Compound & Symmetry & Case & Method & Result & lab value \\
\hline
Hf2ZrTiO8 & P2 & - & r2SCAN & a-axis length 5.564 Å; b-axis length 5.570 Å; length of lattice vector c 5.869 Å; mass density 6.462 g cm⁻³; mean distance to the closest neighbouring atom 2.006 Å; conventional-cell β 118.2 degrees & - \\
PdNiGeSi & Pmc2_1, #26 & - & LDA & a-axis length 3.416 Å; b-axis length 5.906 Å; length of lattice vector c 5.379 Å; mass density 8.135 g cm⁻³; mean distance to the closest neighbouring atom 2.335 Å; distance from silicon to the closest atom in its first coordination shell 2.318 Å & - \\
Mg2TiGeO6 & R3, #146 & 10 GPa & r2SCAN & a-axis length 4.941 Å; length of lattice vector c 13.46 Å; mass density 4.640 g cm⁻³; mean distance to the closest neighbouring atom 1.879 Å; distance from titanium to the closest atom in its first coordination shell 1.871 Å; longest Ti–neighbour distance in the first coordination sphere 2.047 Å & - \\
Co2Si & P6_3/mmc, #194 & 16 GPa & PBEsol & a-axis length 3.783 Å; length of lattice vector c 4.724 Å; mass density 8.280 g cm⁻³; mean distance to the closest neighbouring atom 2.243 Å; distance from cobalt to the closest atom in its first coordination shell 2.184 Å; longest Co–neighbour distance in the first coordination sphere 2.483 Å & Co2Si (C37, Pnma) at ambient pressure: density 7.28 g/cm³ \\